crystal; space group; case; functional; result
3R-copper aluminum oxide; -; -; PBEsol; electron effective mass m* 0.68 m_0
VCo3N; Pm-3m; -; SevenNet-l3i5 (machine-learned potential); V/N 10.2 Å3/atom
AuAlO2; R-3m; started as C2/m; PBEsol; calculated lowest direct bandgap 1.821 eV
double perovskite Ba2YBiO6; Fm-3m; -; GLLB-SC; calculated band gap 4.00 eV